Computed values

Within r2SCAN on HSE06 geometries, the (Va_Si + Sn_Si) complex in diamond cubic Si (charge -1, spin 1/2, about C2h symmetry, nucleus: Sn with 6 Si at 2.81 to 2.84 Å, part of the defect, 2.84 Å from the atom with the most spin) (remark: sensitive to the k-mesh) is found to have a Voronoi atomic spin population ρ of -0.013 electrons.